First-principles data

compound, space group, case, method, remark, result
AgC2N3, Pnma, +1.5% biaxial strain in the (001) plane, PBEsol, -, computed smallest valence-to-conduction band gap at the same k-point 3.523 eV
C2Si3, #74, at 4.5 GPa, AM05, doubtful, DOS within ~0.2 eV of E_F 0.174 states/eV per atom